DFT results

* monoclinic PdPtGeSi (space group No. 6): PBE mean interatomic distance between platinum and its 10 nearest neighbouring atoms 2.727 angstrom, mean interatomic distance between palladium and its 10 nearest neighbouring atoms 2.731 angstrom